crystal & symmetry & theory & result \\
\hline
MgSb$_2$Sr & P4/nmm & r2SCAN, for the best-conducting or the mean polarisation & photon energy at which transitions between bands give an ε2 of 1 for the best-conducting or the mean polarisation 0.45 eV; energy of the lowest plasmon for the best-conducting or the mean polarisation 1.84 eV \\
SrGa2I4 & Cmcm & r2SCAN+rVV10 & density 4.82 g/cm³; energy above competing phases 124 meV/atom; cohesive energy 2.91 eV/atom \\
PdScO2 & P63/mmc & r2SCAN+rVV10 & magnetic moment 0.00 μB/atom \\
SbSBr & C2/m & HSE06+D3 & magnetic moment 0.00 μB/atom \\